DFT results

| crystal | space group | method | mass density [g cm⁻³] | decomposition energy ΔE_d (compound minus competing phases) [meV/atom] | cohesive energy E_c [eV per atom] | electronic density of states at the Fermi level N(E_F) [per eV per atom] |
|---|---|---|---|---|---|---|
| tetragonal MnCuSn4 | P4/mcc | r²SCAN | 7.92 | 145 | 3.26 | 0.55 |